InGeTe4 (Cmc21), at 1.5 GPa
functional: rev-vdW-DF2
cell volume per atom: 28.8 A^3/atom